OFR2 predicts that a neutral Ni-on-Zn antisite (site 3 of 3) in Ni4AuZn3 (Pmma) (32-atom cell, from the pure elements) (remark: doubtful: it includes the strain energy of another functional's geometry) has a formation energy E_f of 0.70 eV.
r2SCAN meta-GGA predicts that the (110) surface of Mn2VS4 (C2/m) (9.2 Å film) has a WF of 5.24 eV.
WC gives ReSeTe(001) (F-43m) (15.3 Å film) (remark: doubtful: it includes the strain energy of another functional's geometry) a surface energy of 0.63 J/m^2.
r2SCAN+rVV10 gives Sc2SiS(11-20) (R-3m) (9.2 Å film) a surface energy of 1.64 J/m^2.
r2SCAN meta-GGA gives Cs2Cu2SSe(010) (Amm2) (8.0 Å film) a CBM depth below vacuum of 2.15 eV.
HISS gives a (001) surface slab of Pb2O3 (about 9 Å thick, with Si for the outermost Pb) a computed minimum direct energy gap of 0.976 eV.
rMS-RPBEl gives a neutral vacancy on the Co sublattice in Co2Al3 (I4/mmm) (25-atom cell, Al-rich) (remark: doubtful: it includes the strain energy of another functional's geometry) a formation energy E_f of 0.05 eV.
PET-MAD-S 1.6 (machine-learned potential) predicts that Hf2Rh2In (P4/mbm) has a volume per atom of 18.3 Å³ per atom.
PBEsol+SOC predicts that CoNi2Cu(100) (I4/mmm) (5.2 Å film) has a WF of 4.93 eV.
TM predicts that a Si atom occupying an As lattice site (site 1 of 2) in In3PAsSb (Pm) (1 in 4) has an energy of substitution of 1.30 eV.
r2SCAN meta-GGA predicts that a Se atom occupying a N lattice site (site 1 of 2) in Al5N4As (Cm) (1 in 12) has a length of lattice vector a of 5.586 Å, a lattice parameter b of 17.56 Å, a c-axis length of 3.198 Å, a ⟨d⟩ from the doped site to its 4 NNs of 2.379 Å and a relative change in volume per atom of 6.244 %.
r2SCAN meta-GGA predicts that a Sb atom occupying a Zr lattice site in rock-salt ZrC (Fm-3m) (1 in 16) has a length of lattice vector a of 4.712 Å, a ⟨d⟩ from the doped site to its 6 NNs of 2.360 Å and a relative change in volume per atom of 0.059 %.